The (10-10) facet of Zr5CSb3 in P63/mcm was studied in RPBE, where its adsorption energy of H by RPBE equals -0.74 eV, its adsorption energy of Cl by RPBE equals -2.24 eV and its adsorption energy of H less that of Cl by RPBE equals 1.49 eV. V6CoSi in Pm-3 was studied in DFT-r2SCAN, where its largest atomic moment equals 0.78 μB, its magnetisation equals 0.00 T, its size of the spin polarisation at Fermi level equals 0.00 % and its lead of parallel spins over the best other order equals -6.6 meV per magnetic atom. Within DFT-r2SCAN, a neutral O vacancy in BiBO3 in P21/c (O-rich) is found to have a defect formation energy of 4.85 eV. Within DFT-HSE06, SrGa2B2O7 in Cmcm is found to have a theoretical least direct gap of 6.11 eV. Within HSEsol, SrMg7Cd24Te32 in Fmm2 is found to have a volume of 34.2 Å³/atom. Within r²SCAN+rVV10, Zn2MnTa2O8 in C2/c is found to have an energy of formation of -2.55 eV/atom. Within DFT-r2SCAN, CuAlOS in P21/c is found to have an energy of formation of -1.66 eV/atom. MnNi5 in Cmmm was studied in DFT-r2SCAN, where its energy of formation equals -0.13 eV/atom. Ni7Al16SnO32 in Cm was studied in r²SCAN+U, where its energy of formation equals -2.70 eV/atom. Within DFT-r2SCAN, half-Heusler TiPtGe in F-43m is found to have an energy of formation of -0.98 eV/atom. Within HSE06+D3, ordered Bi2Te1.5Se1.5 in R3m is found to have a net moment of 0.00 μB/atom. Zr2TiAl3 in P63/mmc was studied in DFT-r2SCAN, where its largest atomic moment equals 0.55 μB, its magnetisation equals 0.09 T, its size of the spin polarisation at Fermi level equals 31 % and its lead of parallel spins over the best other order equals 8 meV per magnetic atom.